- O vacancy with added NH near the interface of SiO2 on Si0.5Ge0.5(001) strained to Si, distance from interface 1 into the Si₀.₅Ge₀.₅: 0.3 Å: DFT-HSE06 (remark: one site in one model; a metastable level; the passivant doesn't stay bonded at the defect; its rebonding leaves an atom further out short of a bond; this method missed its lab check) energy of the -1/-2 transition level relative to the valence-band edge of Si₀.₅Ge₀.₅ 0.58 eV
- interstitial O atom close to the interface of HfO₂/SiO₂ with Si₀.₅Ge₀.₅(001) pseudomorphically strained to Si, d = 0.8 Å from interface 1 (upper Si₀.₅Ge₀.₅(001)/a-SiO₂ interface) into amorphous SiO₂, q = 0: 2 Si neighbours, q = -2: 2 Si neighbours: DFT-HSE06 (remark: one site in one model; its rebonding leaves an atom further out short of a bond; not converged with the cell's size; this method missed its lab check) energy of the 0/-1 transition level relative to the valence-band edge of Si₀.₅Ge₀.₅ 0.55 eV, energy from the 0/-1 defect transition level up to the Si₀.₅Ge₀.₅ CBM 0.18 eV, thermodynamic charge-state transition energy (0/-1) measured from the valence band top of amorphous SiO₂ 4.98 eV, separation between the amorphous SiO₂ conduction-band edge and the 0/-1 trap level, EC − Et 2.49 eV, thermodynamic charge-state transition energy (0/-1) measured from the valence band top of amorphous HfO₂ 4.26 eV, separation between the amorphous HfO₂ conduction-band edge and the 0/-1 trap level, EC − Et 1.29 eV